Q: What does DD-PBE0 on HSE06 geometries give for a Ga atom occupying a Zr lattice site adjacent to a Cl atom occupying an O lattice site in monoclinic ZrO2 (charge +1, spin 1/2, on the O site with 3 Zr at a mean 2.09 Å, about C1 symmetry, nucleus: Zr with 7 O at 2.05 to 2.30 Å, 2.05 Å from the atom with the most spin) (remark: this charge is never the stable one)?
A: The e²qQ/h (⁹¹Zr) is 43.7 MHz and the site spin magnetisation (Voronoi-cell integration) is -0.019 electrons.

Task: estimate the HSE06 hybrid DFT result for a Mn atom occupying a Hf lattice site in ZrHfO4 (space group Pc, no. 7) (polar orthorhombic phase, Hf and Zr in alternate (001) planes, charge -2, spin 5/2, about C1 symmetry, nucleus: Zr with 7 O at 2.06 to 2.26 Å, 3.43 Å from the atom with the most spin) (remark: not checked against measurements).
Answer: e²qQ/h (⁹¹Zr) -16.5 MHz and η_EFG 0.40